HSE06 on r2SCAN geometries gives an O vacancy holding one H (charge 0; as H on metal; the missing O was bonded to 2 Ga and 1 Zn; nearest metals Ga at 1.8 Å, Zn at 2.0 Å, Ga at 2.4 Å, Zn at 2.5 Å and Zn at 3.1 Å) in amorphous In-Ga-Zn oxide (In:Ga:Zn = 1:3:6) (remark: not checked against measurements; a learned potential made the glass; it may ionize in a larger cell; this form is never the stable one in HSE06) a standard deviation of the whole ESR pattern from In, Ga and H hyperfine splittings of 45.4 mT, a standard deviation of the whole ESR pattern from In, Ga and H hyperfine splittings (without the nucleus that adds most) of 2.9 mT and a participation ratio of the spin (as a share of a cell of about 150 atoms) of 0.048.